First-principles data

Compound & Method & Remark & Energy of reaction with all species adsorbed separately [eV] \\
\hline
the reaction BBr* + H* → HBr* + B* on Mo(321) & rev-vdW-DF2 & not checked against measurements & 1.74 \\